First-principles data

formula & space group & case & functional & remark & result \\
\hline
Cs3TaS4 & I-43m & - & DFT (PBEsol) & - & lowest optical-branch frequency at the BZ center (negative for an imaginary mode) 26.50 cm^-1; average ε_∞ 3.664; long-wavelength index of refraction (isotropic average) 1.914; birefringence (n_e − n_o) 0.000 \\
Cs2AuI & R-3m & - & DFT (PBEsol) & - & lowest optical-branch frequency at the BZ center (negative for an imaginary mode) 39.80 cm^-1; average ε_∞ 3.330; long-wavelength index of refraction (isotropic average) 1.825; birefringence (n_e − n_o) 0.005 \\
tetragonal gallium aluminum arsenide (GaAl2As3) & No. 119 & +2% [001] uniaxial strain & GFN1-xTB (tight binding) & - & volume per atom 22.6 Å^3/atom \\
orthorhombic NiAl3 intermetallic & No. 47 & - & DFT (PBEsol) & - & volume per atom 13.8 Å^3/atom \\
trigonal cesium rubidium tungsten fluoride (CsRbWF6) & No. 156 & - & r2SCAN meta-GGA & - & volume per atom 17.9 Å^3/atom \\
trigonal potassium silver titanium fluoride (KAgTiF6) & No. 149 & - & AM05 & - & volume per atom 17.9 Å^3/atom \\
AuPd & Pmmn & on the lattice of AuCu & DFT (PBEsol) & - & near-Fermi-level density of states (DOS, window half-width ≈ 0.2 eV) 0.728 states/eV per atom; mean Fermi velocity ⟨v_F⟩ 4.302 10⁵ m/s \\
tetragonal CrCo4 intermetallic & No. 87 & - & PBEsol+SOC & doubtful & near-Fermi-level density of states (DOS, window half-width ≈ 0.4 eV) 1.437 states/eV per atom; highest spin moment of any atom 1.340 μ_B; maximum magnitude of the site-projected orbital moment 0.061 μ_B \\